{"compound": "Cs3K3TeS2Se3", "space_group": "R3", "method": "SevenNet-0 (machine-learned potential)", "atomic volume [Å3/atom]": 40.4}
{"compound": "MgSc₄PdCu₂(11-20) surface", "space_group": "R-3m", "system": "9.3 Å slab", "method": "r²SCAN", "mean NN distance [angstrom]": 2.699, "separation of the film's two opposite outermost atomic planes [angstrom]": 7.773, "minimum distance between any two atoms [angstrom]": 2.554}
{"compound": "SrTeO₄", "space_group": "I4₁/a", "system": "neutral H at an interstitial site (Hᵢ), 24-atom supercell", "method": "r²SCAN", "total spin moment m_s of the cell [μB]": 1, "highest spin moment of any atom [μB]": 0.196}
{"compound": "OsOBrCl", "space_group": "C2/c", "method": "TM", "calculated energy gap [eV]": 0.00}
{"compound": "Ti₃Co₂Ga₃", "space_group": "P31m", "system": "neutral vacancy on the Co sublattice (VCo), 24-atom supercell", "method": "GGA-PBEsol", "density of states within about 0.4 eV of the Fermi energy [states/eV per atom]": 0.655}
{"compound": "Nb₂SiC", "space_group": "P6₃/mmc", "method": "r²SCAN", "lattice parameter a [angstrom]": 3.233, "cell length c [angstrom]": 12.30, "D_calc [g/cm^3]": 6.738, "mean NN distance [angstrom]": 2.324, "average distance from Si to its 12 nearest neighbors [angstrom]": 2.943}
{"compound": "InGa₅N₆(100) surface", "space_group": "C2", "system": "14.6 Å slab", "method": "r²SCAN", "surface energy σ [J/m^2]": 1.91}
{"compound": "ordered PbSe₀.₂₅Te₀.₇₅", "space_group": "C2/m", "system": "neutral vacancy on the Se sublattice (VSe), 48-site supercell, all Δμ = 0 relative to the elemental phases", "method": "PET-MAD-S 1.6 (machine-learned potential)", "formation energy E_f [eV]": 2.80}
{"compound": "TlCuTiTe₃(010) surface", "space_group": "P2₁/m", "system": "3.9 Å slab", "method": "HSEsol", "remark": "doubtful: this k-mesh is coarse for a metal", "E_vac − E_CBM [eV]": 4.13}
{"compound": "CaCd₂", "space_group": "P6₃/mmc", "system": "W incorporated on the Ca sublattice (WCa), substituted fraction x = 1/12", "method": "r2SCAN+SOC", "remark": "doubtful: it includes the strain energy of another functional's geometry", "substitution energy [eV]": 5.29}
{"compound": "KLiS(100) surface", "space_group": "P4/nmm", "system": "12.8 Å slab", "method": "GGA-PBEsol", "E_vac − E_CBM [eV]": 1.56}
{"compound": "Zr₅InPb₃", "space_group": "P6₃/mcm", "system": "Hg incorporated on the In sublattice (HgIn), substituted fraction x = 1/4", "method": "GGA-PBEsol", "substitution energy [eV]": -0.02}
{"compound": "In₄SnTe₅(100) surface", "space_group": "I4/mmm", "system": "8.8 Å slab", "method": "r²SCAN", "remark": "doubtful: the cells may differ in a second way, such as a distortion that only some of them made, so their differences needn't come from the stated change", "surface energy σ [J/m^2]": 0.25}
{"compound": "Cd₃S₂Te(100) surface", "space_group": "Imm2", "system": "4.3 Å slab", "method": "HISS+SOC", "calculated direct gap E_g,dir [eV]": 3.312}
{"compound": "ordered Mg₀.₅Cd₀.₅S₀.₅Se₀.₅", "space_group": "P3m1", "system": "Sb incorporated on the S sublattice (SbS) (next to 3 Cd and 1 Mg), substituted fraction x = 1/8", "method": "r²SCAN", "lattice parameter a [angstrom]": 4.202, "cell length c [angstrom]": 13.79, "avg. dopant–NN distance (4 neighbors) [angstrom]": 2.756, "relative variation of the volume per atom [%]": 2.143}
{"compound": "PtPd3Te8", "space_group": "P-3m1", "method": "GGA-PBEsol", "remark": "without LO-TO splitting", "highest Γ-point phonon frequency [1/cm]": 186}